Computed values

r2SCAN+rVV10 predicts that an isolated In adatom on the clean p(2×2) buckled-dimer Si(100) surface (remark: may depend on the cell and k-mesh) has a shortest interatomic distance to Si at the top of the lowest hopping barrier of 2.90 angstrom, a height h at the TS of the most favorable hop, above the top atom of the clean surface of 0.86 angstrom, a QTAIM (Bader) charge at the saddle point of the lowest-barrier hop of 0.53 e and a size of the adatom's Hirshfeld spin moment at the activated state of the easiest hop of 0.00 μ_B.

r2SCAN+rVV10 gives a single Cl adatom on bare CoSi2(111), ending in a Si-Co-Si trilayer a closest Si separation at the energetically most favourable adsorption site of 2.17 angstrom, a vertical distance above the outermost atom of the clean surface, at the minimum-energy site of 1.65 angstrom, an atoms-in-molecules (AIM) charge at the lowest-energy site of -0.68 e and a magnitude of the Hirshfeld atomic spin population N↑ − N↓ of the adatom at the minimum-energy site of 0.00 μ_B.